Calculated properties

Crystal  Symmetry  Method  Calculated energy gap [eV]
Ag3NbCl2F6  C2/m  HSE06  3.50